Task: estimate the RPA@r2SCAN result for KLiTa2O6 [R3] (remark: doubtful: it includes the strain energy of another functional's geometry).
Answer: energy of formation -2.83 eV per atom

Q: What does GGA-PBEsol give for Ga substituting for vanadium (Ga_V) in α-V2O5 (substitution level 1/8) (remark: doubtful: two programs disagree under PBEsol)?
A: The substitution energy is 5.93 eV.

Q: What does r2SCAN+D3(BJ) give for a nanosheet of Ti2TeSe6 [C2/m, No. 12] (N = 2 layers)?
A: The electron affinity is 5.26 eV.

Task: estimate the HSE06 hybrid DFT result for Zn2CaRb2SeS3 [Cm, No. 8].
Answer: calculated band gap 3.31 eV

Task: estimate the HSE06 hybrid DFT result for PtTaNbTe6 [Cm].
Answer: density of states within about 0.4 eV of the Fermi level 0.206 states/eV per atom

Task: estimate the PET-OMat-S (machine-learned potential) result for Pt substituting for Ru (Pt_Ru) in Ru4YLa [F-43m, No. 216] (substitution level 1/16).
Answer: substitution energy -1.56 eV

Task: estimate the r2SCAN meta-GGA result for Zn2CuIrBa4(11-20) surface [P-6m2, No. 187] (d_slab = 8.9 Å).
Answer: density of states within about 0.2 eV of the Fermi level 0.781 states/eV per atom

Task: estimate the DFT-LDA result for SnPd2Ca(100) surface [Pna2_1, No. 33] (d_slab = 11.2 Å) (remark: doubtful: it includes the strain energy of another functional's geometry).
Answer: surface energy 1.22 J/m²

Q: What does GGA-PBEsol give for NbHf3N4 [R-3m, No. 166]?
A: The energy of formation is -1.70 eV per atom.

Q: What does r2SCAN meta-GGA give for Ga6P2As3Sb [Cm, No. 8]?
A: The volume is 22.8 Å³ per atom.

Q: What does GGA-PBEsol give for Pt2Ag6Ta [Immm, No. 71]?
A: The energy of formation is 0.10 eV per atom.

Task: estimate the HSE06 hybrid DFT result for AlInSc2N4(110) surface [P4/mmm, No. 123] (d_slab = 6.7 Å).
Answer: electron affinity 3.05 eV

Q: What does GGA-PBEsol give for Mo substituting for Mn (Mo_Mn) in MnTa2Se4 [P-1, No. 2] (substitution level 1/4)?
A: The density of states within about 0.4 eV of the Fermi level is 0.445 states/eV per atom, the spin polarisation near the Fermi level is 0.13 %, the net spin moment of the cell is 3.54 μB and the largest spin moment on one atom is 3.841 μB.

Task: estimate the BEEF-vdW result for Ni2GaP [P21/c] (remark: doubtful: it includes the strain energy of another functional's geometry).
Answer: energy of formation -0.42 eV per atom

Q: What does r2SCAN meta-GGA give for W substituting for Sc (W_Sc) in Ir7Sc4Ge6 [Im-3m, No. 229] (substitution level 1/8)?
A: The lattice constant a is 8.135 Å, the mean distance from the doped site to its 12 nearest neighbours is 2.877 Å and the change in volume per atom is -0.439 %.

Q: What does r2SCAN+rVV10 give for Ga substituting for Co (Ga_Co) in WCoPb2O6 [C2/m, No. 12] (substitution level 1/4) (remark: not the ground state)?
A: The net spin moment of the cell is 8 μB.